DFT results

compound, system, functional, "shortest S–O separation, defect charge +6 [Å]", off-center displacement of S (charge state +6) [Å], "shortest S–O separation, defect charge +4 [Å]", off-center displacement of S (charge state +4) [Å], "shortest S–O separation, defect charge +2 [Å]", off-center displacement of S (charge state +2) [Å]
monoclinic hafnium oxide, "S incorporated on the O sublattice, Wyckoff position 4e, coordinated by 3 Hf and 1 O at an average distance of 2.19 Å", DD-RSH-CAM, 1.49, 1.34, 1.60, 1.93, 1.68, 1.38